| compound | case | theory | remark | result |
|---|---|---|---|---|
| clean ruthenium (0001) surface | reaction Hacac → acac* + H* (by O-H scission; Hacac = acetylacetone (enol)), 1.01 nm² surface unit cell, gas-phase pressure of 10 Pa | transition-state theory on rev-vdW-DF2//r²SCAN+rVV10 | this method missed its lab check on sticking probabilities; assumes that the H is carried off; with estimated vibrations | log10 of the site-normalised net rate (s⁻¹) at 150 °C, parallel reactions not considered 2.8; log10 of the site-normalised net rate (s⁻¹) at 250 °C, parallel reactions not considered 4.2; log10 of the site-normalised net rate (s⁻¹) at 350 °C, parallel reactions not considered 3.9; log10 of the site-normalised net rate (s⁻¹) at 450 °C, parallel reactions not considered 3.1 |
| β-Si3N4(0001) with 6.0 OH and 6.0 NH per nm², carrying the product of Ru(dmbd)(CO)3 → Ru(dmbd)(CO)2* + CO | reaction Ru(dmbd)(CO)2* + H2 → Ru(dmbd)(CO)2(H2) (which leaves the surface), 1.50 nm² cell, gas at 10 Pa | transition-state theory on r²SCAN+rVV10 | not checked against measurements; the saddle may be that of another motion; the slab has a lower form | log10 of the site-normalised net rate (s⁻¹) at 150 °C, parallel reactions not considered -0.9; log10 of the site-normalised net rate (s⁻¹) at 250 °C, parallel reactions not considered 0.1; log10 of the site-normalised net rate (s⁻¹) at 350 °C, parallel reactions not considered 0.9; log10 of the site-normalised net rate (s⁻¹) at 450 °C, parallel reactions not considered 1.4 |
| a-Al2O3 slab with 7.2 surface OH per nm² | reaction O-[C3H9Si]* + WCl5 → O-WCl4* + [C3H9Si]Cl at a full inhibitor layer of (dimethylamino)trimethylsilane (bound by SiMe3(NMe2) + H* → SiC3H9* + C2H7N; 2.7 per nm²), 1.11 nm² surface unit cell, gas-phase pressure of 10 Pa | transition-state theory on optB88-vdW//r²SCAN+rVV10 | not checked against measurements; one patch of a glass that a learned potential made; the slab has a lower form; with estimated vibrations | log10 of the site-normalised net rate (s⁻¹) at 250 °C, parallel reactions not considered -7.2; log10 of the site-normalised net rate (s⁻¹) at 400 °C, parallel reactions not considered -6.0; log10 of the site-normalised net rate (s⁻¹) at 550 °C, parallel reactions not considered -5.2 |
| amorphous SiO2 with 4.1 OH per nm² | reaction [C2F3O2]* + MoO2Cl2 → Cl* + [C2F3O2]MoO2Cl at a full inhibitor layer of CF3COOH (bound by CF3COOH + OH* → C2O2F3* + H2O; 3.4 per nm²), less one molecule per cell,, 1.45 nm² cell, gas at 10 Pa | transition-state theory on HSE06-D3(BJ)//r²SCAN+rVV10 | not checked against measurements; an unconfirmed saddle; one patch of a glass that a learned potential made; the slab has a lower form; with estimated vibrations | log10 of the site-normalised net rate (s⁻¹) at 250 °C, parallel reactions not considered -9.8; log10 of the site-normalised net rate (s⁻¹) at 400 °C, parallel reactions not considered -7.9; log10 of the site-normalised net rate (s⁻¹) at 550 °C, parallel reactions not considered -6.6 |
| amorphous HfO2 with 6.7 OH per nm² | reaction Si(nBu)(OH)3 → Si(nBu)(OH)2* + OH* (Si(nBu)(OH)3 = butyltrihydroxysilane), 1.19 nm² cell, gas at 10 Pa | transition-state theory on rev-vdW-DF2//r²SCAN+rVV10 | this method missed its lab check on sticking probabilities; one patch of a glass that a learned potential made; other bonds change too; the product can fall back, so it assumes a further step that takes 1 s; with estimated vibrations | log10 of the site-normalised net rate (s⁻¹) at 150 °C, parallel reactions not considered -8.3; log10 of the site-normalised net rate (s⁻¹) at 250 °C, parallel reactions not considered -8.0; log10 of the site-normalised net rate (s⁻¹) at 350 °C, parallel reactions not considered -9.3; log10 of the site-normalised net rate (s⁻¹) at 450 °C, parallel reactions not considered -10.3 |
| hydroxylated m-ZrO2(-111) with 4.5 × 10¹⁴ bridging OH/cm² | reaction O-[C3H9Si]* + Hf(NMe2)4 → O-Hf(NMe2)3* + [C3H9Si]NMe2 (Hf(NMe2)4 = tetrakis(dimethylamido)hafnium) at a full inhibitor layer of (dimethylamino)trimethylsilane (bound by SiMe3(NMe2) + H* → SiC3H9* + C2H7N; 3.0 per nm²), less one molecule per cell,, 1.33 nm² surface unit cell, gas-phase pressure of 10 Pa | transition-state theory on rev-vdW-DF2//r²SCAN+rVV10 | not checked against measurements; from a constrained structure, not a true saddle; the separated products may be too high; with estimated vibrations | log10 of the site-normalised net rate (s⁻¹) at 150 °C, parallel reactions not considered -22.6; log10 of the site-normalised net rate (s⁻¹) at 250 °C, parallel reactions not considered -19.5; log10 of the site-normalised net rate (s⁻¹) at 350 °C, parallel reactions not considered -17.3 |
| clean tungsten (110) surface | reaction HfI4 → HfI3* + I* at a full inhibitor layer of trimethoxy(propyl)silane (bound by Si(nPr)(OMe)3 → SiC5H13O2* + CH2O* + ½ H2; 2.0 per nm²), less one molecule per cell,, 1.48 nm² surface unit cell, gas-phase pressure of 10 Pa | transition-state theory on optB88-vdW//r²SCAN+rVV10 | not checked against measurements; its electronic state is in doubt; the product can fall back, so it assumes a further step that takes 1 s; the reference layer relaxed to a lower form; with estimated vibrations | log10 of the site-normalised net rate (s⁻¹) at 150 °C, parallel reactions not considered -3.0; log10 of the site-normalised net rate (s⁻¹) at 250 °C, parallel reactions not considered -2.3; log10 of the site-normalised net rate (s⁻¹) at 350 °C, parallel reactions not considered -1.8 |
| pristine TiN(100) | reaction [C5H4N]* + Ru(dmbd)(CO)3 → [C5H4N]Ru(dmbd)(CO)2* + CO (Ru(dmbd)(CO)3 = tricarbonyl(2,3-dimethylbutadiene)ruthenium) at a full inhibitor layer of pyridine (bound by pyridine → C5H4N* + ½ H2; 4.5 per nm²), less one molecule per cell,, 1.78 nm² surface unit cell, gas-phase pressure of 10 Pa | transition-state theory on rev-vdW-DF2//r²SCAN+rVV10 | not checked against measurements; from a constrained structure, not a true saddle; its electronic state is in doubt; the final products' energy is unknown; with estimated vibrations | log10 of the site-normalised net rate (s⁻¹) at 150 °C, parallel reactions not considered -49.4; log10 of the site-normalised net rate (s⁻¹) at 250 °C, parallel reactions not considered -40.5; log10 of the site-normalised net rate (s⁻¹) at 350 °C, parallel reactions not considered -34.4 |